According to r²SCAN, an Si-site Mo substitution at the coincidence interface joining tetragonal MoSi<sub>2</sub>(110) to O-terminated α-quartz-type SiO<sub>2</sub>(0001) (substituting for Si 1.8 Å from the interface plane, one antisite atom per 1.59 nm², matched at 9:7 surface cells, rotated by 19°, SiO2 strained by 4.4% and 4%) (remark: not checked against measurements; an idealized interface, with no sites tried inside the SiO2; the partner has distorted) has an impurity segregation energy with respect to a substitutional lattice site in bulk MoSi<sub>2</sub> (negative if bound) of -2.67 eV.